First-principles data

Calculations on SrHfGeO5 (space group C2/c) with DFT (r2SCAN) yield a density of 6.22 g/cm³, a decomposition energy (negative if stable) of -16 meV atom⁻¹ and an atomization energy per atom of 6.30 eV/atom.
Calculations on BeCN2 (space group I-4m2) with DFT (r2SCAN) yield a formation enthalpy of -0.54 eV/atom.
Calculations on Ac3P2S (space group Immm) with DFT (PBEsol) yield a V/N of 29.2 Å³ per atom.
Calculations on HoCd (space group Pm-3m) with DFT (r2SCAN) yield a formation enthalpy of -0.39 eV/atom.
With hybrid DFT (HSE06), we obtain for KCaAsTe3 (space group P21/c) a calculated minimum direct band gap of 1.50 eV.
With DD-RSH-CAM, as a correction to r2SCAN, we obtain for the (110) surface plane of AgCd2AlS4 (space group Pmn21) (against: CdS) an ionization energy (IE) calculated with the DD-RSH-CAM hybrid functional of 7.21 eV and an electron affinity (EA) from the DD-RSH-CAM hybrid functional of 3.91 eV.
Calculations on rock salt caesium fluoride (space group Fm-3m) with DFT (r2SCAN) yield a density of 4.64 g/cm³ and an atomization energy per atom of 3.64 eV/atom. Measurements on CsF (Fm-3m) find a density of 4.638 g/cm³ and a cohesive energy of 711 kJ/mol (heats of formation).
With r2SCAN+U, we obtain for ZnFe2V3O11 (space group P-1) a density of 4.03 g/cm³ and a decomposition energy (negative if stable) of 18 meV atom⁻¹.